Computed values

compound & space group & theory & result \\
\hline
Al1 As4 Ca2 Ni3 & P-4m2, tetragonal & r2SCAN & mean energy of the filled arsenic 4p states measured from the Fermi level -4.38 eV \\
RbYAuTe3 & Cmcm & r²SCAN+rVV10 & mean energy of the filled tellurium 5s states measured from the Fermi level -10.58 eV; 5p orbital population per Te atom (occupied states) 4.6; mean energy of the filled tellurium 5p states measured from the Fermi level -1.92 eV \\
Ag2 Hg1 Se3 Sn1 Te1 & Cm, monoclinic & r²SCAN+rVV10 & mean energy of the filled selenium 4p states measured from the Fermi level -3.09 eV \\
Rb3NpV2Se6 & C2/m & r²SCAN+rVV10 & mean energy of the filled vanadium 3d states measured from the Fermi level -1.34 eV; 4p orbital population per Se atom (occupied states) 4.8; mean energy of the filled selenium 4p states measured from the Fermi level -2.62 eV \\
Mn1 Na4 Pu3 Se8 & R-3m, rhombohedral & r²SCAN+rVV10 & mean energy of the filled selenium 4p states measured from the Fermi level -2.57 eV \\
In1 Ni1 Te3 Zr1 & P2₁/m, monoclinic & r²SCAN+rVV10 & mean energy of the filled zirconium 4d states measured from the Fermi level -2.60 eV; 5s orbital population per Te atom (occupied states) 1.7; mean energy of the filled tellurium 5s states measured from the Fermi level -11.56 eV; 5p orbital population per Te atom (occupied states) 4.4; mean energy of the filled tellurium 5p states measured from the Fermi level -3.20 eV \\
K2Pd2UTe4 & C2/m & r²SCAN+rVV10 & mean energy of the filled uranium 5f states measured from the Fermi level -0.73 eV; 5s orbital population per Te atom (occupied states) 1.7; mean energy of the filled tellurium 5s states measured from the Fermi level -11.13 eV; 5p orbital population per Te atom (occupied states) 4.5; mean energy of the filled tellurium 5p states measured from the Fermi level -2.74 eV \\
La4 P2 Sb1 Se1 & P2/m, monoclinic & r²SCAN+rVV10 & mean energy of the filled antimony 5p states measured from the Fermi level -2.06 eV; 3p orbital population per P atom (occupied states) 3.8; mean energy of the filled phosphorus 3p states measured from the Fermi level -2.50 eV; 4p orbital population per Se atom (occupied states) 4.6; mean energy of the filled selenium 4p states measured from the Fermi level -3.84 eV \\
Ba1 In2 Sb2 & R-3m, rhombohedral & r²SCAN+rVV10 & mean energy of the filled antimony 5s states measured from the Fermi level -9.80 eV; 5p orbital population per Sb atom (occupied states) 4.0; mean energy of the filled antimony 5p states measured from the Fermi level -2.88 eV \\
Mn5 P3 U1 & Pnma, orthorhombic & r2SCAN & mean energy of the filled phosphorus 3p states measured from the Fermi level -4.77 eV \\
Bi1 C2 Ga1 Y4 & P-6m2, hexagonal & r2SCAN & mean energy of the filled carbon 2p states measured from the Fermi level -1.57 eV; 6s orbital population per Bi atom (occupied states) 1.7; mean energy of the filled bismuth 6s states measured from the Fermi level -10.99 eV; 6p orbital population per Bi atom (occupied states) 3.5; mean energy of the filled bismuth 6p states measured from the Fermi level -2.58 eV \\
Bi1 Hg1 In2 & Fm-3m, cubic & r²SCAN+rVV10 & mean energy of the filled bismuth 6s states measured from the Fermi level -10.75 eV; 6p orbital population per Bi atom (occupied states) 3.2; mean energy of the filled bismuth 6p states measured from the Fermi level -2.90 eV \\
Sc4NiC2Bi & P-6m2 & r2SCAN & mean energy of the filled bismuth 6s states measured from the Fermi level -11.41 eV; 6p orbital population per Bi atom (occupied states) 3.6; mean energy of the filled bismuth 6p states measured from the Fermi level -3.20 eV \\
La1 Pu1 S4 Y2 & P2/m, monoclinic & r2SCAN & mean energy of the filled plutonium 5f states measured from the Fermi level -0.89 eV; 3p orbital population per S atom (occupied states) 4.5; mean energy of the filled sulfur 3p states measured from the Fermi level -5.11 eV \\
InIr3Te5 & P2/m & r2SCAN & mean energy of the filled tellurium 5s states measured from the Fermi level -12.59 eV; 5p orbital population per Te atom (occupied states) 4.0; mean energy of the filled tellurium 5p states measured from the Fermi level -4.53 eV \\
Mg1 Sb1 Sn1 & Cm, monoclinic & r²SCAN+rVV10 & mean energy of the filled antimony 5p states measured from the Fermi level -2.29 eV \\
Au1 C1 La3 & P2₁/m, monoclinic & r2SCAN & mean energy of the filled carbon 2p states measured from the Fermi level -1.77 eV \\
Ge2 La6 Sb3 Te1 & C2/m, monoclinic & r²SCAN+rVV10 & mean energy of the filled tellurium 5s states measured from the Fermi level -11.26 eV; 5p orbital population per Te atom (occupied states) 4.5; mean energy of the filled tellurium 5p states measured from the Fermi level -3.04 eV \\
Bi1 Sc2 Yb1 & Cmcm, orthorhombic & r²SCAN+rVV10 & mean energy of the filled bismuth 6s states measured from the Fermi level -11.38 eV; 6p orbital population per Bi atom (occupied states) 3.9; mean energy of the filled bismuth 6p states measured from the Fermi level -2.93 eV \\
C1 La1 Y1 & Pmmn, orthorhombic & r²SCAN+rVV10 & mean energy of the filled carbon 2p states measured from the Fermi level -1.89 eV \\
NbV3Se2S6 & Pmm2 & r²SCAN+rVV10 & mean energy of the filled sulfur 3p states measured from the Fermi level -3.29 eV \\
C2 Ge1 Zr3 & P6₃/mmc, hexagonal & r2SCAN & mean energy of the filled carbon 2p states measured from the Fermi level -3.21 eV \\
Sb5 U3 V1 & P6₃/mcm, hexagonal & r2SCAN & mean energy of the filled antimony 5s states measured from the Fermi level -9.50 eV; 5p orbital population per Sb atom (occupied states) 3.4; mean energy of the filled antimony 5p states measured from the Fermi level -2.83 eV \\
Cr1 Ga2 Sb2 & Ibam, orthorhombic & r2SCAN & mean energy of the filled antimony 5s states measured from the Fermi level -9.48 eV; 5p orbital population per Sb atom (occupied states) 3.3; mean energy of the filled antimony 5p states measured from the Fermi level -3.33 eV \\